Simulation summary

Tetrakis(dimethylamido)hafnium adsorbed on a full inhibitor layer of 1,3-diisopropylimidazol-2-ylidene (bound by IiPr + H* → C9H17N2*; 0.7 per nm²) on amorphous SiO2 with 4.1 OH per nm² (1.45 nm² cell, gas at 10 Pa) was studied in transition-state theory on r2SCAN+rVV10 (remark: not checked against measurements; one patch of a glass that a learned potential made; the slab has a lower form; with estimated vibrations), where its log10 of the fractional coverage of physisorbed or chemisorbed intact molecules in equilibrium with the gas at 250 °C, not counting reactions equals -4.8.